First-principles data

## a-SiO₂ (4.1 OH/nm²), C atom (in a molecule with no bond to the surface; bonded to N and 2 C; C-N 1.37 Å, C-C 1.40 to 1.41 Å) of intact adsorbed benzotriazole, at a coverage of 0.69/nm²
PBEsol ΔSCF on r2SCAN+rVV10 geometries results
remark: not checked against measurements; one small patch, and a learned potential made the glass; the surface is metastable, as it has a lower form
core-level C 1s binding-energy shift (relative to C bonded to N and 2 C in gaseous benzotriazole, 1.38, 1.40 and 1.41 Å from its heavy neighbours): -0.09 eV